bare Mo(110) slab, reaction [C2H5O]* + Hf(NMe2)4 → NMe2* + [C2H5O]Hf(NMe2)3 (Hf(NMe2)4 = tetrakis(dimethylamido)hafnium) at a full inhibitor layer of ethanol (bound by EtOH → C2H5O* + ½ H2; 5.9 per nm²), less one molecule per cell,, 1.54 nm² surface unit cell, gas-phase pressure of 10 Pa by transition-state theory on rev-vdW-DF2//r²SCAN+rVV10 (remark: not checked against measurements; from a constrained structure, not a true saddle; the reference layer relaxed to a lower form; the separated products may be too high; the top may be a constrained point on the way into the layer; with estimated vibrations) → log10 of the site-normalized net reaction rate in s⁻¹ at 150 °C, with competing channels neglected -30.7, log10 of the site-normalized net reaction rate in s⁻¹ at 250 °C, with competing channels neglected -26.0, log10 of the site-normalized net reaction rate in s⁻¹ at 350 °C, with competing channels neglected -22.8
a free-standing (112) film of 8 cation layers cut from tetragonal (P42/nmc) ZrO2, indexed on a 3.6 × 3.6 × 5.2 Å cell, with 3 × (O replaced by 2 F) on each face per 37 Å² cell by r²SCAN+rVV10 (remark: not checked against measurements; it may have no barrier to the lower form; only metastable) → average surface M–O_3c bond length 2.06 Å, mean QTAIM charge of surface O with 3 nearest-neighbour cations -1.30 e
solid-state SiBr<sub>4</sub>, molecular crystal, space group Pa-3, 8 formula units per primitive cell by rev-vdW-DF2 → average silicon–bromine bond length 2.216 Å, shortest intermolecular Br···Br distance 3.86 Å
bimolecular gas-phase abstraction step CH3 + RhCl3 → CH3Cl + RhCl2 by ωB97X-D3(BJ) (remark: a ground state's spin is unsure) → activation entropy at 298 K and 1 bar (from separated reactants, quartet path) -124.0 J/(mol K), zero-point contribution to the activation enthalpy (from separated reactants, quartet path) 15.5 kJ/mol
*TiBr<sub>4</sub> → *TiBr<sub>3</sub> + *Br on the N/Ti-terminated TiN(100) facet by harmonic transition-state theory on RPBE//rev-vdW-DF2 → 200 °C forward rate constant, log10(k/s⁻¹) 3.6, 300 °C forward rate constant, log10(k/s⁻¹) 5.3, 400 °C forward rate constant, log10(k/s⁻¹) 6.4, log10 of the site-normalized backward rate constant in s⁻¹ at unit coverages, 300 °C 8.1, log10 of the reaction probability per gas-surface collision at 300 °C 0.0
H/Si(100)-(2×1) (1 ML, one H per dimer atom), F atom (bonded to Si of the surface) of reacted hexafluorobutadiene (split into C4F5 (on Si) and F (on Si)), coverage 0.85 × 10¹⁴ cm⁻² by r²SCAN ΔSCF on r²SCAN+rVV10 geometries (remark: its lab check passed, but had no case like this; other products may be lower) → F 1s core-level binding energy (CLBE, from the surface's pre-adsorption vacuum level, aligned to one measured peak) 690.50 eV
wurtzite AlN, carbon incorporated on the aluminum sublattice (C<sub>Al</sub>), charge state -1, C relaxed off-center by DFT-PBEsol → C–N distance (4th nearest N among the neighbors of C and of its original site) 3.12 Å, k<sub>stretch</sub>(C–N) for the 4th closest N to C among those adjacent to it or to its initial site -0.3 eV/Å²
amorphous HfO<sub>2</sub> surface at a coverage of 6.7 OH per nm², C atom (bonded to 3 H and O) of intact adsorbed SiMe3(OMe), coverage 0.84 × 10¹⁴ cm⁻² by HSE06 ΔSCF on r²SCAN+rVV10 geometries (remark: its lab check passed, but had no case like this; one small patch, and a learned potential made the glass) → C 1s core-level binding energy (CLBE, from the surface's pre-adsorption vacuum level, aligned to one measured peak) 291.22 eV
the gas-phase reaction MoCpEt(CO)3 → MoEt(CO)3 + Cp by CCSD(T)//PBE0-D3(BJ) (remark: not checked against measurements) → DH_298 (bond dissociation enthalpy) 406.4 kJ mol⁻¹
fluorinated anatase TiO<sub>2</sub>(101) surface bearing 10.3 F per nm², reaction Ti(CH3)2* + 2 F* → Ti vacancy + TiF2(CH3)2(g) at a top Ti atom (originally bonded to 4 O and 2 F), surface area of 1.16 nm² per cell by rev-vdW-DF2//r²SCAN+rVV10 (remark: not checked against measurements; a state may be metastable) → energy to desorb the etch product 2.72 eV
loss of one F atom from adsorbed AlF<sub>3</sub> to the Ru(0001) surface, leaving AlF<sub>2</sub>* and F* by RPBE//rev-vdW-DF2 → activation energy (E<sub>a</sub>) relative to the adsorbed reactant state 1.01 eV, transition-state level on the energy profile, with the gas-phase reactant as zero 0.19 eV
glassy InGaZnO<sub>4</sub>, Ga atom (neighbours O at 1.84, 1.86, 1.88 and 1.88 Å; nearest metal In at 2.93 Å; 2.84 Å from the defect) at interstitial H (charge +1; as a hydroxyl; nearest metals Ga at 2.5 Å, Zn at 2.5 Å, Zn at 2.7 Å, Ga at 2.7 Å and Ga at 2.8 Å) by HSE06 ΔSCF on r²SCAN geometries (remark: not checked against measurements; a learned potential made the glass; includes a lasting rearrangement of the glass; without the cell's charged background, about 0.2 eV higher per unit of positive charge) → Ga 2p core-level binding energy shift relative to the Ga average in the defect-free film 0.64 eV
a-SiO<sub>2</sub> with a surface OH coverage of 4.1 per nm², RuO4 adsorbed on a full inhibitor layer of trimethoxy(propyl)silane (bound by Si(nPr)(OMe)3 + H* → SiC5H13O2* + CH4O; 2.8 per nm²), A = 1.45 nm² per cell by transition-state theory on r²SCAN+rVV10 (remark: not checked against measurements; one patch of a glass that a learned potential made; the slab has a lower form; with estimated vibrations) → Arrhenius desorption activation energy of the intact molecule at 250 °C 0.26 eV, lg(A/s⁻¹) for desorption of the undissociated molecule, T = 250 °C 15.4, log10 of the first-order rate constant for molecular desorption in s⁻¹ at 150 °C 12.2, log10 of the first-order rate constant for molecular desorption in s⁻¹ at 250 °C 12.9
amorphous In-Ga oxide (In:Ga = 2:1), O atom (bonded to 3 In; 3.01 Å from the defect) at an O vacancy holding one H (charge -1; as H on metal; the missing O was bonded to 3 In and 1 Ga; nearest metals In at 1.7 Å, Ga at 2.2 Å, In at 2.2 Å, Ga at 2.5 Å and Ga at 3.5 Å) by LAK on r²SCAN geometries (remark: such values missed their lab check; a learned potential made the glass; metals trap two of the electrons, and in HSE06 such forms are almost never as stable as charge +1) → oxygen-17 quadrupolar coupling C_Q 3.29 MHz
NH<sub>2</sub>/NH-terminated β-Si<sub>3</sub>N<sub>4</sub>(0001) with 6.0 NH<sub>2</sub> nm⁻² and 6.0 NH nm⁻², C atom (in C2H9N2Si; bonded to 3 H and N; one of 2 alike) of the adsorbed product of the step N-SiH(NMe2)2* + NH3 → N-SiH(NH2)(NMe2)* + HNMe2 (earlier: SiH(NMe2)3 binds at N-H and loses NMe2 as HNMe2), coverage 0.67 × 10¹⁴ cm⁻² by r²SCAN+rVV10 (remark: the product may have lower forms) → min. C-H bond distance 1.09 Å, C-H bond length (max) 1.10 Å, bonded C–N distance 1.45 Å, vertical distance above the highest heavy atom of the adsorbate-free surface 2.9 Å
gas-phase reaction GaH → Ga + H by a collision-limit estimate on CCSD(T)//PBE0-D3(BJ) (remark: not checked against measurements) → log10 of an upper bound on the high-pressure rate constant in s⁻¹ at 200 °C -15.2, log10 of an upper bound on the high-pressure rate constant in s⁻¹ at 300 °C -9.9, log10 of an upper bound on the high-pressure rate constant in s⁻¹ at 400 °C -6.2